Computed values

compound, symmetry, case, method, remark, result, measured
hexagonal close-packed tin (0001) surface, -, 21.3 Å film, hybrid DFT (HSE06), doubtful: it includes the strain energy of another functional's geometry, surface energy σ 0.40 J/m², Sn (I41/amd): mean surface energy = 0.68 J/m² (at the melting point)
BaAg2CuF8, I-4, "neutral Ag vacancy (4-fold site), 24-atom cell", DFT (r2SCAN), -, net magnetic moment of the simulation cell (spin only) 1 μB; maximum atom-resolved spin moment 0.426 μB, -
Sn₂Zr₂S₇Se, Pm, -, r2SCAN+rVV10, -, cell volume per atom 23.6 A^3/atom, -
AuAl8, I4/mmm, "(100) surface, 8.5 Å film", hybrid DFT (HSE06), doubtful, D(E) averaged from about 0.2 eV below to about 0.2 eV above EF 0.296 states/eV per atom, -
Bi₄CdMg₃Na₂Rb₂, Fmm2, -, hybrid DFT (HSE06), doubtful: it includes the strain energy of another functional's geometry, "energy of mixing ΔE_mix (reference states: RbNaMg₂Bi₂ and RbNaCd₂Bi₂, both in space group P4mm) -3.465 meV atom⁻¹", -
Mg₃SeTe₂, Cc, "Ag dopant on a Mg site (site 1 of 3), 1 in 18", DFT (LDA), "doubtful: the moment doesn't fit the electron count, so bands are partly filled on this k-mesh", net magnetic moment of the simulation cell (spin only) 0.895 μB; maximum atom-resolved spin moment 0.246 μB, -
SnAu₂SrSeS₃, P1, -, MVS, -, hole effective mass mh* harmonically averaged over directions 0.461 m_0, -
1T-NiLi₂O₂ (0001) surface, -, 9.9 Å film, PBEsol+U, -, maximum atom-resolved spin moment 1.689 μB, -